Simulation summary

alpha-Al2O3, (V_O + V_O) complex, charge -1, spin 1/2, about Ci symmetry, nucleus: Al with 5 O at 1.88 to 2.01 Å, 2.82 Å from the atom with the most spin, mean of 2 alike | PBEsol on HSE06 geometries | quadrupole coupling eQVzz/h of ²⁷Al -4.95 MHz | net spin on the atom (in its Voronoi cell) 0.138 electrons